Calculated properties

crystal & symmetry & case & theory & remark & result \\
\hline
cubic Ge & Fd$\bar{3}$m, cubic & Pd_Ge at the perfect screw dislocation, Burgers vector 1/2⟨110⟩, line along ⟨110⟩, core structure: glide set, reconstructed with a double period, one defect per 16.1 Å of line & HSE06 on r2SCAN geometries & not checked against measurements; an electronic state is unsure & most stable charge state at the dislocation core with the Fermi level 48% of the way up the gap 0.00 e; lowest-formation-energy charge state in the bulk crystal, E$_{F}$ − E$_{V}$ = 48% of E$_{g}$ 0.00 e; charge transition level ε(+1/0) in the bulk, relative to the VBM 0.07 eV; charge transition level ε(0/-1) in the bulk, relative to the VBM 0.44 eV; charge transition level ε(-1/-2) in the bulk, relative to the VBM 0.65 eV \\
cubic GaP & F$\bar{4}$3m, cubic & Si_Ga at the Ga core of the 30° Shockley partial dislocation, Burgers vector 1/6⟨112⟩, line along ⟨110⟩, glide plane (111), core structure: glide set, with its core atoms paired along the line, one defect per 15.4 Å of line & HSE06 on r2SCAN geometries & not checked against measurements & most stable charge state at the dislocation core with the Fermi level at mid-gap 1 e; most stable charge state in the bulk with the Fermi level at mid-gap 1 e \\
cubic GaAs & F$\bar{4}$3m, cubic & substitutional Sb on the As site at the Ga-core undissociated 60° dislocation, Burgers vector 1/2⟨110⟩, line along ⟨110⟩, glide plane (111), core structure: glide set, with a 5/7 ring and a single period, one defect per 16.0 Å of line & HSE06 on r2SCAN geometries & not checked against measurements & most stable charge state at the dislocation core with the Fermi level at mid-gap 0.00 e; most stable charge state in the bulk with the Fermi level at mid-gap 0.00 e \\
Au interstitial in a-HfSiO$_{4}$ & - & E$_{F}$ − E$_{VBM}$ = E$_{g}$/2 & DD-PBE0 on r2SCAN geometries & not checked against measurements; a learned potential made the glass & charge state with the lowest formation energy 1 e \\